DFT results

formula & space group & case & theory & result \\
\hline
WAl5 & P6322 & Ge substituting for Al (site 1 of 3), 1 in 40 & PBEsol & substitution energy 0.68 eV \\
hexagonal Mg$_{6}$Y$_{2}$Zr & #191 & neutral Zr-on-Y antisite defect, 27-atom supercell, referenced to the pure elements & PBEsol & formation energy 0.58 eV \\
AgAl3 & P4/nmm & (001) surface, 15.8 Å film & HSE06 & density of states within about 0.2 eV of the Fermi level 0.326 states/eV per atom \\
Tl2PbHfSe4 & C2/c & neutral Hf interstitial, 32-atom cell & rev-vdW-DF2 & theoretical gap between filled and empty levels 0.000 eV \\
monoclinic Na$_{2}$CoSnO$_{4}$ & #10 & Bi at the Sn position, substitution level 1/4 & r²SCAN & substitution energy 2.80 eV \\
double perovskite Sr2AlTaO6 & Fm-3m & S substituting for O, 16.7% S & HSE06 & theoretical widest gap near the Fermi level 5.196 eV; theoretical gap between filled and empty levels 5.196 eV \\
rhombohedral Pt$_{3}$PdSe$_{8}$ & #166 & two-dimensional (2D) nanosheet, 2-layer-thick film & rVV10 & electron affinity 5.17 eV \\
Y3Pd2Zn & P4/mmm & Li substituting for Pd, 1 in 8 & r2SCAN+rVV10 & substitution energy 1.81 eV \\